Computed values

Crystal & Symmetry & Case & Functional & Remark & H$_{2}$O dissociation barrier relative to the adsorbed molecule at the r2SCAN level [eV] & r2SCAN dissociative adsorption energy of H$_{2}$O (adjacent fragments) [eV] & r²SCAN transition state energy for dissociative chemisorption of H$_{2}$O [eV] \\
\hline
Sc$_{5}$Se$_{6}$S$_{2}$ & #166 & (01-12) face & DFT-r2SCAN & on the Sc3Se4 side of (01−12), O next to Sc, H to Se & 0.87 & -0.42 & -0.1 \\